## monoclinic Cs1 Ge1 K1 S2 Se1 (C2/m)
r²SCAN+rVV10 shifted to the HSE06 gap results
refractive index n_b at 589 nm: 1.97
principal refractive index at 589 nm (axis close to the bc-plane normal): 2.10
index of refraction at 589 nm for light polarized 10° from the c-axis: 2.16

## rhombohedral As4 Ga4 Hg1 S1 (R3m)
r²SCAN shifted to the HSE06 gap results
ordinary refractive index at 589 nm: 3.57
RI at 589 nm (along c): 3.74

## tetragonal Nd2 O2 Te1 (I4/mmm)
r²SCAN shifted to the HSE06 gap results
ordinary refractive index at 589 nm: 2.75
RI at 589 nm (along c): 2.47

## monoclinic Ca1 H4 N2 (P2_1/c)
r²SCAN shifted to the HSE06 gap results
refractive index n_b at 589 nm: 1.67
index of refraction at 589 nm for light polarized 41° from the c-axis: 1.67
refractive index n at 21° from [100] (λ = 589 nm): 1.70

## monoclinic O8 Os1 P2 Pb1 (C2/m)
r²SCAN shifted to the HSE06 gap results
refractive index n at 37° from [100] (λ = 589 nm): 2.05
RI at 589 nm (vibration direction 37° from b): 2.13
589 nm index of refraction with vibration direction nearly normal to (001): 2.40

## monoclinic Cl8 Na2 Sc3 (Cm)
r²SCAN shifted to the HSE06 gap results
refractive index at 589 nm normal to the bc plane: 1.80
refractive index n_b at 589 nm: 2.74
RI at 589 nm (along c): 2.97

## tetragonal Ce2 N1 O1 Sb1 (I-4m2)
r²SCAN shifted to the HSE06 gap results
ordinary refractive index at 589 nm: 2.07
RI at 589 nm (along c): 2.54

## monoclinic Ag1 S3 Sr1 Y1 (P2_1/m)
r²SCAN shifted to the HSE06 gap results
index of refraction at 589 nm for light polarized 34° from the c-axis: 2.49
refractive index n_b at 589 nm: 2.52
refractive index n at 48° from [100] (λ = 589 nm): 2.53

## phoenicochroite (Pb2CrO5)
r²SCAN shifted to the HSE06 gap results
principal refractive index at 589 nm (axis close to the bc-plane normal): 2.36
refractive index n_b at 589 nm: 2.38
index of refraction at 589 nm for light polarized 4° from the c-axis: 2.50
measured: refractive index 2.65 (phoenicochroite, at 589 nm, greatest principal value)

## rhombohedral Cs1 Ir1 Li6 O6 (R-3m)
r²SCAN shifted to the HSE06 gap results
ordinary refractive index at 589 nm: 1.95
RI at 589 nm (along c): 1.98

## monoclinic Br12 Cu5 Mn1 (C2/m)
r²SCAN+U+rVV10 shifted to the HSE06 gap results
refractive index n at 6° from [100] (λ = 589 nm): 2.28
589 nm index of refraction with vibration direction nearly normal to (001): 2.53
RI at 589 nm (vibration direction 6° from b): 3.70

## Fr2(OH)Cl (P21/m)
r²SCAN+rVV10 shifted to the HSE06 gap results
refractive index n at 31° from [100] (λ = 589 nm): 1.68
refractive index n_b at 589 nm: 1.69
index of refraction at 589 nm for light polarized 12° from the c-axis: 1.69

## triclinic C34H26Co2N8O10 (P-1)
r²SCAN+rVV10 shifted to the HSE06 gap results
index of refraction at 589 nm for light polarized 42° from the c-axis: 1.59
RI at 589 nm (vibration direction 52° from b): 1.78
refractive index n at 53° from [100] (λ = 589 nm): 1.89

## rhombohedral FeF3 (R-3c)
r²SCAN+U shifted to the HSE06 gap results
ordinary refractive index at 589 nm: 1.60
RI at 589 nm (along c): 1.61
measured: refractive index 1.541 (at 589 nm, in the basal plane), refractive index 1.552 (at 589 nm, along c)

## monoclinic ordered CaSn0.5Ge0.5Se2 (P2/m)
r²SCAN+rVV10 shifted to the HSE06 gap results
589 nm index of refraction with vibration direction nearly normal to (001): 3.41
refractive index n_b at 589 nm: 3.62
refractive index n at 4° from [100] (λ = 589 nm): 3.63

## rhombohedral Ac1 Co2 O6 Pa1 (R-3)
r²SCAN+U shifted to the HSE06 gap results
ordinary refractive index at 589 nm: 2.02
RI at 589 nm (along c): 1.96